formula, case, theory, remark, result
amorphous indium gallium zinc oxide with an atomic ratio of In:Ga:Zn = 5:1:3, "Zn atom (neighbours O at 1.88, 1.89 and 2.02 Å; nearest metal Zn at 2.97 Å; 2.39 Å from the defect) at an O vacancy (charge +2; the missing O was bonded to 2 In and 2 Zn; nearest metals Zn at 2.4 Å, In at 2.6 Å, Zn at 2.6 Å, In at 2.7 Å and In at 3.3 Å)", LAK ΔSCF on r2SCAN geometries, "not checked against measurements; a learned potential made the glass; includes a lasting rearrangement of the glass; without the cell's charged background, about 0.2 eV higher per unit of positive charge", Zn 2p core-level shift (CLS) from the mean Zn binding energy in the pristine film 0.96 eV
a-InZnO (In:Zn = 1:2), "Zn atom (neighbours O at 1.92, 1.93 and 1.95 Å; H at 1.68 Å; nearest metal In at 2.99 Å; 1.68 Å from the defect) at an O vacancy holding two H (charge 0; as two H on metals; the missing O was bonded to 2 In and 1 Zn; nearest metals Zn at 1.8 Å, In at 1.9 Å, In at 2.4 Å, In at 3.1 Å and Zn at 3.6 Å)", LAK ΔSCF on r2SCAN geometries, not checked against measurements; a learned potential made the glass, Zn 2p core-level shift (CLS) from the mean Zn binding energy in the pristine film 0.31 eV
sphalerite (ZnS), "Ge atom occupying a Zn lattice site, charge +2, atom: Zn with 4 S at 2.30 to 2.46 Å, 3.9 Å from the defect", r2SCAN ΔSCF, "such values missed their lab check, which had only other elements", "EB(Zn 2p) − EB(Zn 2p, perfect crystal) 0.88 eV; initial-state Zn 2p binding-energy shift with respect to the pristine crystal 0.89 eV; core-hole screening component of the zinc 2p XPS chemical shift vs. the defect-free crystal -0.01 eV"
a-Al2O3/a-InGaZnO4 stack, Zn atom (bonded to 3 O at 1.83 to 2.08 Å and 1 N at 2.02 Å; bonded to the added N; 0.2 Å into the amorphous InGaZnO4 from the interface) at N on O's site with added H (charge 0; 0.7 Å into the amorphous InGaZnO4 from the interface) in a stack, HSE06 ΔSCF, atoms' shifts narrowly missed their lab check; one small model of the interface; includes a wider rearrangement of the stack, XPS binding-energy shift of Zn 2p from the same atom's defect-free value 0.46 eV
a-InZnO (In:Zn = 1:5), nearest metal to an H on metal at an O vacancy holding two H (charge 0), r2SCAN ΔSCF, not checked against measurements; a learned potential made the glass, "avg. ΔBE(Zn 2p) (10 Zn sites, vs. mean Zn BE of the defect-free film) 0.24 eV; Zn 2p BE shift vs. the defect-free film's Zn mean (lowest of 10 Zn sites) -0.22 eV; Zn 2p core-level binding energy shift relative to the Zn average in the defect-free film (maximum over 10 sites where the atom is Zn) 0.96 eV; dispersion (1 s.d.) of zinc 2p core-level shifts among the 10 such sites occupied by zinc 0.35 eV"
amorphous Ga-Zn oxide (Ga:Zn = 1:5), "Zn atom (neighbours O at 1.83, 1.88 and 1.90 Å; nearest metal Zn at 2.90 Å; 2.32 Å from the defect) at an O vacancy (charge +2; the missing O was bonded to 4 Zn; nearest metals Zn at 1.9 Å, Zn at 2.0 Å, Zn at 2.3 Å, Zn at 2.4 Å and Ga at 2.9 Å)", r2SCAN ΔSCF, "not checked against measurements; a learned potential made the glass; without the cell's charged background, about 0.2 eV higher per unit of positive charge", Zn 2p core-level shift (CLS) from the mean Zn binding energy in the pristine film 0.86 eV
amorphous Ga-Zn oxide (Ga:Zn = 1:1), "Zn atom (with a share of the trapped electrons; neighbours O at 1.93, 2.10 and 2.25 Å; nearest metal Ga at 2.35 Å; 5.42 Å from the defect) at interstitial H (charge -1; as a hydroxyl; nearest metals Zn at 2.5 Å, Ga at 2.6 Å, Ga at 2.6 Å, Zn at 2.7 Å and Zn at 2.9 Å)", LAK ΔSCF on r2SCAN geometries, "not checked against measurements; a learned potential made the glass; metals trap two of the electrons; without the cell's charged background, about 0.2 eV higher per unit of positive charge", Zn 2p core-level shift (CLS) from the mean Zn binding energy in the pristine film 0.01 eV
a-Al2O3/a-In3GaZn2O8 stack, "Zn atom (bonded to 3 O at 1.92 to 2.06 Å, 1 Zn at 2.44 Å and 1 In at 2.95 Å; 1.5 Å from the defect's centre; 5.4 Å into the amorphous In3GaZn2O8 from the interface) at an O vacancy (charge 0; 5.2 Å into the amorphous In3GaZn2O8 from the interface) in a stack", PBEsol ΔSCF on HSE06 geometries, atoms' shifts narrowly missed their lab check; one small model of the interface, "XPS binding-energy shift of Zn 2p from the same atom's defect-free value 0.12 eV; Zn 2p core-level shift in the initial-state approximation, with respect to the same atom in the absence of the defect 0.83 eV; core-hole screening contribution to the Zn 2p shift with respect to the same atom in the absence of the defect -0.71 eV"
amorphous In-Ga-Zn oxide (In:Ga:Zn = 1:3:6), "Zn atom (with a share of the trapped electrons; neighbours O at 1.89, 2.04 and 2.14 Å; nearest metal Zn at 2.39 Å; 3.36 Å from the defect) at interstitial H (charge -1; as a hydroxyl; nearest metals Zn at 2.2 Å, Zn at 2.4 Å, Ga at 2.4 Å, Zn at 2.7 Å and Zn at 2.8 Å)", r2SCAN ΔSCF, "not checked against measurements; a learned potential made the glass; metals trap two of the electrons, and in HSE06 such forms are almost never as stable as charge +1; includes a lasting rearrangement of the glass; without the cell's charged background, about 0.2 eV higher per unit of positive charge", Zn 2p core-level shift (CLS) from the mean Zn binding energy in the pristine film -0.05 eV
amorphous indium gallium zinc oxide with an atomic ratio of In:Ga:Zn = 1:4:1, "Zn atom (neighbours O at 1.88, 1.97, 2.01 and 2.09 Å; nearest metal Zn at 2.83 Å), quenched, defect-free, sample ID 4", HSE06 ΔSCF on r2SCAN geometries, not checked against measurements; a learned potential made the glass, Zn 2p core-level shift (CLS) from the mean Zn binding energy in the pristine film -0.10 eV
a-GaZnO (Ga:Zn = 1:2), "Zn atom (with a share of the trapped electrons; neighbours O at 2.01 and 2.05 Å; nearest metal Zn at 2.43 Å; 2.66 Å from the defect) at interstitial H (charge -1; as a hydroxyl; nearest metals Ga at 2.5 Å, Zn at 2.6 Å, Ga at 2.7 Å, Zn at 2.7 Å and Zn at 2.7 Å)", HSE06 ΔSCF on r2SCAN geometries, "not checked against measurements; a learned potential made the glass; metals trap two of the electrons, and in HSE06 such forms are almost never as stable as charge +1; without the cell's charged background, about 0.2 eV higher per unit of positive charge", Zn 2p core-level shift (CLS) from the mean Zn binding energy in the pristine film -0.30 eV
a-HfO2/a-In3GaZn2O8 stack, Zn atom (bonded to 3 O at 1.97 to 2.15 Å and 1 Ga at 2.48 Å; 1.6 Å from the defect's centre; 1.3 Å into the amorphous In3GaZn2O8 from the interface) at an O vacancy (charge 0; 0.5 Å into the amorphous In3GaZn2O8 from the interface) in a stack, r2SCAN ΔSCF on HSE06 geometries, atoms' shifts narrowly missed their lab check; one small model of the interface, XPS binding-energy shift of Zn 2p from the same atom's defect-free value 0.27 eV